AlB2-type MgB2 (P6/mmm)
functional: r²SCAN-L
a-axis lattice constant: 3.063 Å
lattice parameter c: 3.485 Å
expt.: a = 3.085, c = 3.521 Å (AlB2 type, 298 K)

zinc-blende BeSe
functional: LAK
volume: 18 Å³ per atom